With r2SCAN meta-GGA, we obtain for Tl₂PuF₆ in P4₂/mnm a magnetic moment on the plutonium atom of 3.51 μB.
Calculations on Fe₆Ni₂Pt in C2/m with r2SCAN meta-GGA (remark: metallic, and in good metals electrons carry most of the heat) yield a ratio of bulk to shear moduli (K/G) of 3.47, a speed of longitudinal sound waves of 5.17 km/s, a transverse acoustic velocity of 2.36 km/s, a Debye-averaged speed of sound of 2.66 km/s, a T_Debye of 345 K and an amorphous limit of the lattice thermal conductivity of 1.0 W/mK.
Calculations on BaAg₂RuCl₈ in P1̄ with r2SCAN+rVV10 yield a volume of 24.0 Å3/atom.
Calculations on LaNi₄Sn₆ in Fmm2 with r2SCAN meta-GGA yield a La 5d orbital occupancy per atom of 2.4, a centre of gravity of the occupied La 5d states with respect to the Fermi energy of -2.87 eV, a La 4f orbital occupancy per atom of 0.2, a centre of gravity of the occupied La 4f states with respect to the Fermi energy of -1.76 eV, a Ni 3d orbital occupancy per atom of 9.0 and a centre of gravity of the occupied Ni 3d states with respect to the Fermi energy of -2.19 eV.
Calculations on AgIrTe4 in P2/m with r2SCAN+rVV10 yield an ω_p of 2.39 eV, a root-mean-square Fermi velocity of 4.65 ×10⁵ m/s, a resistivity–mean free path product (ρλ) of 42.2 ×10⁻¹⁶ Ω m², a lowest plasma frequency ω_p of 1.40 eV, an ω_p,max of 2.89 eV and a ρλ product along the best axis of 31.5 ×10⁻¹⁶ Ω m².
Calculations on YAu6Ga2 in C2/m with r2SCAN meta-GGA yield a volume of 19.2 Å3/atom.
With r2SCAN meta-GGA, we obtain for Bi₂InO₄F in C2/m a valence-band separation E_v1 − E_v2 of 0.35 eV.
Calculations on La2Fe2Si2B in C2/m with r2SCAN meta-GGA yield an E_form of -0.47 eV/atom.